r²SCAN run on TiRuO3 (Cc) finished: formation enthalpy = -2.27 eV/atom
PBEsol run on scandium gallium yttrium nitride (ScGa2Y3N6) (Cm) finished: formation enthalpy = -1.21 eV/atom
PBEsol run on bismuth scandium fluoride (BiSc2F9) (Cmmm) finished: formation enthalpy = -3.40 eV/atom
PBE run on lanthanum yttrium aluminum oxide (LaYAl2O6) (Imm2) (remark: doubtful: it includes the strain energy of another functional's geometry) finished: formation enthalpy = -3.24 eV/atom
MACE-MPA-0 (machine-learned potential) run on Ga2PAs (R-3m) finished: formation enthalpy = -0.07 eV/atom
PBEsol run on In4AlP3Sb2 (Cm) finished: formation enthalpy = -0.16 eV/atom
PET-MAD-S 1.6+D3(BJ) (machine-learned potential) run on In2SeS (P-6m2) finished: formation enthalpy = -0.71 eV/atom
PBE+D3(BJ) run on PbMgBr2I2 (Pmm2) finished: formation enthalpy = -1.13 eV/atom
PET-OMat-S+D3(BJ) (machine-learned potential) run on BiSbTe3 (C2/m) finished: formation enthalpy = -0.17 eV/atom
PET-OMat-S (machine-learned potential) run on Ge3Pb3C2 (R3m) finished: formation enthalpy = 0.58 eV/atom
PBE run on barium zirconium telluride (BaZrTe3) (P63/mmc) finished: formation enthalpy = -1.18 eV/atom
SevenNet-0 (machine-learned potential) run on HfSnSi2O8 (I-4) finished: formation enthalpy = -2.60 eV/atom